Compound	Space group	Functional	Valence-band separation E_v1 − E_v2 [eV]
ErSbO4	P21/c	DFT (r2SCAN)	0.00
CrLiRbO4	P31c	DFT (r2SCAN)	0.00
BiSrRbBr6	P-31c	r2SCAN+rVV10	0.00
C7H11O15S2Sc3	P-1	r2SCAN+rVV10	0.00
C16H16N2OS	P-1	r2SCAN+rVV10	0.02
Hg2SiS4	I-42m	r2SCAN+rVV10	0.30
Sc2(SeO3)3·3H2O	R3c	DFT (r2SCAN)	0.00
LiSi2B	P42/nmc	DFT (r2SCAN)	0.50
Cd3SrRb4F12	Im-3m	DFT (r2SCAN)	0.41
HfLiSbS4	Imma	DFT (r2SCAN)	0.11
ZrH2P2O6	P-3m1	r2SCAN+rVV10	0.31
C34H22S4	C2/m	r2SCAN+rVV10	0.58